Simulation summary

compound	space group	lab value	theory	formation energy [eV atom⁻¹]
HgBO2	Cmce, No. 64	-	r2SCAN+rVV10	-1.73
BeNbSi	P4/nmm, No. 129	-	r2SCAN	-0.39
Ta3GaRb2O10	Cm, No. 8	-	r2SCAN	-2.77
HfTbF7	P21/m, No. 11	-	PBE	-3.94
InTh	P213, No. 198	-	PBEsol	-0.11
CuLiO2	R-3m, No. 166	-	r2SCAN	-1.26
MnNa6Se4	P63mc, No. 186	-	r2SCAN+rVV10	-1.22
CoU6O14	R3	-	r2SCAN+U	-3.47
Rh2PrB2	Fddd, No. 70	-	PBE	-0.65
AgP2	P21/c	formation enthalpy -10.7 kcal/mol, or -0.155 eV/atom (298 K)	r2SCAN+rVV10	-0.04
VZn3SiN5	P21, No. 4	-	r2SCAN	-0.70
TaLa2LiO6	R-3, No. 148	-	HSE06	-3.21
Tl6GeI10	P-31c	-	r2SCAN+rVV10	-0.59
NpBiTe	I4/mmm, No. 139	-	r2SCAN+rVV10	-1.01
Sc3V2Ni15	R-3m	-	PBE	-0.35
SnRu2Pa2	P4/mbm, No. 127	-	r2SCAN	-0.61
Os3Zr	Pm-3m, No. 221	-	r2SCAN	-0.02
Os3FeGd2	R-3m, No. 166	-	r2SCAN	-0.23
Li2Ba	Fd-3m	-	r2SCAN	0.01
MnEuSbH	P4/nmm, No. 129	-	r2SCAN	-0.75
K5NaS3	I-4m2	-	HSEsol	-1.14
CaSn2BrCl5	Amm2	-	r2SCAN+rVV10	-1.66
Zn4Ni8FeLa	I4/mcm, No. 140	-	r2SCAN	-0.23
Ti3Fe2RuGe3	Amm2	-	r2SCAN	-0.56
Cs2BiAuBr6	Fm-3m	-	r2SCAN	-1.19
NiFe3Zr2	R-3m, No. 166	-	r2SCAN	-0.21
SnHgBa	P-6m2, No. 187	-	r2SCAN	-0.67
CuPr2Sb4	P-4m2, No. 115	-	PBEsol	-0.77
Zn2PbO4	Cmmm, No. 65	-	r2SCAN	-1.13
BiMn	P4/mmm, No. 123	BiMn (P63/mmc): formation enthalpy -4.7 kcal/mol (298 K)	r2SCAN	0.20
InHf3N	Cmcm, No. 63	-	r2SCAN	-0.98
ZnFe3O4	C2/c	-	r2SCAN+U	-1.47